First-principles data

| compound | case | method | remark | ¹⁷O C_Q [MHz] |
|---|---|---|---|---|
| amorphous form of InGaZnO<sub>4</sub> | O atom (bonded to 1 In and 2 Ga; 2.93 Å from the defect) at interstitial H (charge -1; as a hydroxyl; nearest metals Zn at 2.6 Å, Zn at 2.7 Å, In at 2.7 Å, Ga at 3.1 Å and Ga at 3.3 Å) | HSE06 on r²SCAN geometries | such values missed their lab check; a learned potential made the glass; metals trap two of the electrons, and in HSE06 such forms are almost never as stable as charge +1; includes a lasting rearrangement of the glass | 3.57 |